DFT results

With HSE06+D3(BJ), we obtain for HfSeTe (space group Cm, monoclinic) (remark: doubtful) a calculated smallest direct gap of 0.476 eV.
With hybrid DFT (HSE06), we obtain for Mg on the Nb site in rock salt niobium(IV) carbide (1-in-16 replacement) (remark: doubtful) a substitution energy of 2.4 eV.
Calculations on a (10$\bar{1}$0)-oriented Ga$_2$AlSb$_3$ surface (space group P6$_3$mc, hexagonal) (11.2 Å thick film) with HISS+SOC yield an ionization potential of 5.0 eV.
Calculations on Bi on the W site (site 1 of 4) in Nb$_2$W$_2$CN$_3$ (space group P3m1, trigonal) (25% Bi-doped) with SCAN+rVV10 yield a density of states within about 0.4 eV of the Fermi level of 0.267 states/eV per atom.
With DFT (LDA), we obtain for MgPb$_6$S$_7$ (space group C2/m, monoclinic) a mean electron mass of 0.20 electron masses.
Calculations on NiZn$_{13}$ (space group C2/m, monoclinic) with DFT (PBEsol) yield a bulk modulus of 86 GPa.
With hybrid DFT (HSE06), we obtain for a (10$\bar{1}$1)-oriented film of ZrB$_2$ (zirconium diboride) (approx. thickness 13 Å, Ta instead of the outermost Zr) a calculated band gap of 0.0 eV.
With HISS, we obtain for Co$_3$PdNi$_2$ (space group P4/mmm, tetragonal) a net moment of 1.3 μB per atom.